With CCSD(T)//ωB97X-D3(BJ), we obtain for the gas-phase dissociative electron attachment e⁻ + MoO(OEt) → Mo(OEt)⁻ + O (remark: not checked against measurements; some of this molecule's thresholds have a large triples correction) a thermodynamic threshold energy at 0 K of 6.09 eV.